Calculated properties

transition-state theory on optB88-vdW//r2SCAN+rVV10 gives HfI4 adsorbed on a full inhibitor layer of (dimethylamino)trimethylsilane (bound by SiMe3(NMe2) + H* → SiC3H9* + C2H7N; 2.5 per nm²), less one molecule per cell, on amorphous HfO2 with 6.7×10¹⁴ OH/cm² (1.19 nm² supercell) (remark: not checked against measurements; it binds more strongly between the inhibitors; one patch of a glass that a learned potential made; with estimated vibrations) a Arrhenius activation energy of molecular desorption (250 °C) of 1.19 eV, a log10 of the rate constant of molecular desorption in s⁻¹ (150 °C) of 5.0, a log10 of the rate constant of molecular desorption in s⁻¹ (250 °C) of 7.8 and a log10 of the rate constant of molecular desorption in s⁻¹ (350 °C) of 9.6.